Calculated properties

compound; case; functional; remark; result
HfO2(-111) (monoclinic, hydroxylated, 2.3 terminal OH nm⁻² + 2.3 bridging OH nm⁻²); "O atom (bonded to S, and to Hf of the surface; one of 2 alike) of intact adsorbed MeSO3H, 0.76 nm⁻² coverage"; r2SCAN ΔSCF on r2SCAN+rVV10 geometries; "not checked against measurements; at best metastable, as a reacted form is lower"; O 1s binding energy minus that of O bonded to S in gaseous CH3SO3H 0.01 eV
amorphous Ga-Zn oxide (Ga:Zn = 1:1); "O atom (neighbours Ga at 1.80 Å (which has 4 O), Ga at 1.84 Å (4 O), Zn at 2.30 Å (3 O); 3.47 Å from the defect) at an O vacancy holding one H (charge -1; as H on metal; the missing O was bonded to 1 Ga and 3 Zn; nearest metals Zn at 1.7 Å, Ga at 1.7 Å, Zn at 1.8 Å, Zn at 2.1 Å and Zn at 3.7 Å)"; LAK ΔSCF on r2SCAN geometries; "not checked against measurements; a learned potential made the glass; it may ionize in a larger cell; metals trap two of the electrons; without the cell's charged background, about 0.2 eV higher per unit of positive charge"; ΔEB(O 1s) with respect to the pristine-film O average -0.38 eV
a-Ga-Zn-O (cation ratio Ga:Zn = 5:1); "O atom (neighbours Ga at 1.82 Å (which has 4 O), Ga at 1.84 Å (3 O), Ga at 1.88 Å (5 O); 2.59 Å from the defect) at an O vacancy holding two H (charge 0; as two H on metals; the missing O was bonded to 3 Ga; nearest metals Ga at 1.7 Å, Ga at 1.9 Å, Ga at 2.3 Å, Ga at 3.3 Å and Ga at 3.4 Å)"; LAK ΔSCF on r2SCAN geometries; "not checked against measurements; a learned potential made the glass"; ΔEB(O 1s) with respect to the pristine-film O average 0.04 eV
Ga2O3 in the amorphous phase; "O atom (of a hydroxyl; neighbours Ga at 1.87 Å (which has 4 O), Ga at 2.22 Å (5 O); H at 0.969 Å; 0.97 Å from the defect) at interstitial H (charge +1; as a hydroxyl; nearest metals Ga at 2.4 Å, Ga at 2.7 Å, Ga at 3.1 Å, Ga at 3.3 Å and Ga at 3.3 Å)"; LAK ΔSCF on r2SCAN geometries; "a learned potential made the glass; without the cell's charged background, about 0.2 eV higher per unit of positive charge"; ΔEB(O 1s) with respect to the pristine-film O average 1.61 eV
Al2O3 on InGaZnO4 (both amorphous); "O atom (bonded to 3 Al at 1.78 to 1.84 Å; 2.4 Å from the defect's centre; 5.3 Å into the amorphous Al2O3 from the other interface) at an O vacancy (charge 0; 5.1 Å into the amorphous Al2O3 from the interface) in a stack"; PBEsol ΔSCF on HSE06 geometries; "atoms' shifts narrowly missed their lab check; one small model of the interface"; "O 1s core-level shift (CLS) referenced to the same atom in the defect-free cell 0.01 eV; O 1s core-level shift in the initial-state approximation, with respect to the same atom in the absence of the defect 0.39 eV; contribution of final-state screening to the oxygen 1s XPS shift compared with the same atom without the defect -0.38 eV"
ZrO2 on Al2O3 (both amorphous); "O atom (bonded to 3 Zr at 2.00 to 2.21 Å; 4.8 Å from the defect's centre; 2.4 Å into the amorphous ZrO2 from the interface) at interstitial H (charge -1; 4.0 Å into the amorphous ZrO2 from the interface) in a stack"; HSE06 ΔSCF; "atoms' shifts narrowly missed their lab check; one small model of the interface; includes a wider rearrangement of the stack"; O 1s core-level shift (CLS) referenced to the same atom in the defect-free cell -0.52 eV
amorphous indium gallium zinc oxide with an atomic ratio of In:Ga:Zn = 2:1:3; "O atom (neighbours Zn at 1.89 Å (which has 4 O), Zn at 1.96 Å (5 O), Zn at 2.09 Å (5 O), In at 2.12 Å (4 O); 2.89 Å from the defect) at interstitial H (charge -1; as H on metal; nearest metals In at 1.8 Å, Zn at 2.4 Å, Zn at 2.5 Å, In at 2.8 Å and Zn at 3.0 Å)"; HSE06 ΔSCF on r2SCAN geometries; "not checked against measurements; a learned potential made the glass; usually not the lowest form at this charge; without the cell's charged background, about 0.2 eV higher per unit of positive charge"; ΔEB(O 1s) with respect to the pristine-film O average 0.03 eV
Al2O3 on InGa3Zn2O8 (both amorphous); "O atom (bonded to 2 Al at 1.78 to 1.89 Å and 1 Ga at 1.90 Å; 1.4 Å into the amorphous Al2O3 from the interface) in a stack"; PBEsol ΔSCF on HSE06 geometries; "atoms' shifts narrowly missed their lab check; one small model of the interface"; "O 1s binding energy shift relative to the average inside the amorphous Al2O3 0.39 eV; O 1s XPS shift (initial-state part, referenced to the average peak position inside the amorphous Al2O3 film) 0.81 eV; final-state screening component of the O 1s XPS shift from the mean line in the bulk-like region of the amorphous Al2O3 -0.42 eV"